Calculated properties

ωB97X-D3(BJ) gives the gas-phase reaction HF + cyclo[OSiH2OSiH2OSiH2OSiH2] → HOSiH2OSiH2OSiH2OSiH2F (second reactant: a molecular model of a siloxane ring of four Si; surface modeled: silica) a Hirshfeld charge q(Si) at the product's reaction site of 0.51 e.
ωB97X-D3(BJ) predicts that the gas-phase reaction CH3CH2OH + cyclo[CH2SiH2CH2SiH2] → CH3CH2OSiH2CH2SiH2CH3 (second reactant: a molecular model of a carbosilane ring of two Si; surface modeled: a low-k organosilicate) has a Hirshfeld charge q(Si) at the product's reaction site of 0.39 e.
ωB97X-D3(BJ) gives the gas-phase reaction HF + cyclo[NHSiH2NHSiH2] → NH2SiH2NHSiH2F (second reactant: a molecular model of a silazane ring of two Si; surface modeled: silicon nitride) a Hirshfeld charge q(Si) at the product's reaction site of 0.44 e.
ωB97X-D3(BJ) predicts that the insertion SiCl$_4$(g) + SiCl$_2$(g) → Si$_2$Cl$_6$(g) has a Hirshfeld charge q(Si) at the product's reaction site of 0.24 e.